DFT results

| compound | symmetry | case | method | remark | isotropic ¹¹B hyperfine coupling a [MHz] | axial ¹¹B hyperfine coupling b (A∥ = a + 2b) [MHz] |
|---|---|---|---|---|---|---|
| h-BN | P6$_3$/mmc, No. 194 | B-Al pair (B$_\text{N}$–Al$_\text{B}$), at the measured lattice, charge -1, spin 1/2, about Cs symmetry, nucleus: B with 3 B at 1.62 to 1.82 Å and 1 Al at 1.91 Å, part of the defect and with the most spin | DFT-HSE06 | in a test radical the isotropic part was over 25% off the all-electron value | 161 | 32.2 |